Computed values

NaCl-type LiH | BSE on r2SCAN | linear dichroism at the Li 1s absorption edge 0.000 Mb | energy of the first Li K-edge peak below the conduction band minimum (BSE) 0.4 eV
LiBH$_{4}$ (P4$_{2}$/mnm) | BSE on r2SCAN | linear dichroism at the Li 1s absorption edge 8 Mb | energy of the first Li K-edge peak below the conduction band minimum (BSE) 1.8 eV
Rb$_{2}$LiAlF$_{6}$ (P6$_{3}$mc) | BSE on r2SCAN | linear dichroism at the Li 1s absorption edge 11.100 Mb | energy of the first Li K-edge peak below the conduction band minimum (BSE) 1.3 eV
LiCaAlF$_{6}$ (LiCAF) | BSE on r2SCAN | linear dichroism at the Li 1s absorption edge 4.2 Mb | energy of the first Li K-edge peak below the conduction band minimum (BSE) 0.9 eV
LiHF2 (R-3m) | BSE on r2SCAN | linear dichroism at the Li 1s absorption edge 9.55 Mb | energy of the first Li K-edge peak below the conduction band minimum (BSE) 1.2 eV
tetragonal antiperovskite Li$_{2}$(OH)Cl | BSE on r2SCAN | linear dichroism at the Li 1s absorption edge 11.550 Mb | energy of the first Li K-edge peak below the conduction band minimum (BSE) 1.0 eV
Cs$_{2}$LiAlF$_{6}$ (Fm-3m) | BSE on r2SCAN | linear dichroism at the Li 1s absorption edge 0.000 Mb | energy of the first Li K-edge peak below the conduction band minimum (BSE) 2.9 eV